Calculations on monoclinic NiPtBi$_3$ (P2$_1$/m) (at 4 GPa) with HSE06 yield a density of states N(E) averaged over approximately E$_F$ ± 0.2 eV of 0.381 states/eV per atom.
With LDA, we obtain for tetragonal Mn$_5$Ir$_4$ (I4/mmm) (at 12 GPa) (remark: not the ground state) a density of states N(E) averaged over approximately E$_F$ ± 0.2 eV of 1.211 states/eV per atom, a spin polarization near the Fermi level of 1.49 % and a highest spin magnetic moment among all atomic sites of 1.083 Bohr magnetons.
Calculations on Y4Zn3Ga (R-3m) (+3.6% uniaxial strain along [1-100], other dimensions held) with r2SCAN yield a density of states N(E) averaged over approximately E$_F$ ± 0.2 eV of 0.760 states/eV per atom, an E(ε) − E(0) of 10.38 meV atom⁻¹ and a uniaxial stress (+ tensile, − compressive) of 4.113 GPa.
Calculations on tetragonal MgRh$_4$CoGa$_2$ (P4/mmm) (+2.4% shear strain between [001] and [110]) with PBEsol yield a density of states N(E) averaged over approximately E$_F$ ± 0.2 eV of 0.783 states/eV per atom, a spin polarization near the Fermi level of -59.48 %, a highest spin magnetic moment among all atomic sites of 1.969 Bohr magnetons, an E(ε) − E(0) of 2.626 meV atom⁻¹ and a stress in shear of 2.677 GPa.
With HSE06, we obtain for orthorhombic Mo$_3$Pt$_4$Co (Cmm2) a density of states N(E) averaged over approximately E$_F$ ± 0.2 eV of 0.488 states/eV per atom, a shear modulus (VRH average) of 109.5 GPa, a polycrystalline Young's modulus (Hill) of 290.6 GPa, a Poisson's ratio from the Hill-averaged bulk and shear moduli of 0.327, a longitudinal wave speed c$_L$ in a polycrystal of 5.155 km/s and a v$_t$ (polycrystal) of 2.614 km/s.
Calculations on hexagonal Ta$_2$Ir$_3$Co$_3$ (P-6m2) with PBEsol yield a density of states N(E) averaged over approximately E$_F$ ± 0.2 eV of 0.741 states/eV per atom.
With HSE06, we obtain for tetragonal PdAgGa$_2$ (P4/mmm) a density of states N(E) averaged over approximately E$_F$ ± 0.2 eV of 0.232 states/eV per atom.
Calculations on monoclinic HfZr$_2$O (C2) (at 9 GPa) with MGGAC yield a density of states N(E) averaged over approximately E$_F$ ± 0.2 eV of 0.493 states/eV per atom.
With PBEsol, we obtain for trigonal Fe$_2$Si (P-3m1) (-1% biaxial strain in the (0001) plane) a density of states N(E) averaged over approximately E$_F$ ± 0.2 eV of 0.582 states/eV per atom, a spin polarization near the Fermi level of 53.87 %, a highest spin magnetic moment among all atomic sites of 2.505 Bohr magnetons, a magnetocrystalline anisotropy energy (positive for an easy axis) of -0.034 meV atom⁻¹, a MAE density (easy axis if positive) of -0.531 MJ/m³ and an orbital contribution to the magnetic moment of the most magnetic element of 0.015 Bohr magnetons.
Calculations on ZnY2Cu2 (P4/mbm) with r2SCAN (remark: doubtful) yield a density of states N(E) averaged over approximately E$_F$ ± 0.2 eV of 0.776 states/eV per atom.
With HSE06, we obtain for hexagonal Hf$_3$Pt$_2$NiAl$_3$ (P-62m) (+0.8% uniaxial strain along [0001]) a density of states N(E) averaged over approximately E$_F$ ± 0.2 eV of 0.202 states/eV per atom.
With PBEsol, we obtain for tetragonal TiSiP (P4/nmm) a density of states N(E) averaged over approximately E$_F$ ± 0.2 eV of 0.353 states/eV per atom.
With r2SCAN+SOC, we obtain for trigonal Ta$_3$TiC$_2$Pb$_2$ (P3m1) a density of states N(E) averaged over approximately E$_F$ ± 0.2 eV of 0.440 states/eV per atom.
Calculations on Li3NiH6 (C2/m) (on the lattice of Li3RhH6) with vdW-DF2 yield a density of states N(E) averaged over approximately E$_F$ ± 0.2 eV of 0.270 states/eV per atom.
Calculations on Ni5Cu3 (R-3m) with LDA yield a density of states N(E) averaged over approximately E$_F$ ± 0.2 eV of 1.270 states/eV per atom and a highest spin magnetic moment among all atomic sites of 0.330 Bohr magnetons.
Calculations on rhombohedral Y$_3$N$_2$ (R-3m) with LDA yield a density of states N(E) averaged over approximately E$_F$ ± 0.2 eV of 0.653 states/eV per atom.